DFT results

Calculations on PtPd3Ni4 (space group I4/mmm) (-3% biaxial strain in the (001) plane) with PBEsol+SOC yield a density of states within about 0.2 eV of the Fermi level of 1.562 states/eV per atom, a largest spin moment on one atom of 0.701 μB and a largest orbital moment on one atom, in size of 0.088 μB.